Computed values

| Compound | Space group | System | Functional | Volume [Å³/atom] |
|---|---|---|---|---|
| HfRuRhIn intermetallic | P-43m | biaxial ε∥ = +3%, (111) plane | GAM | 17.8 |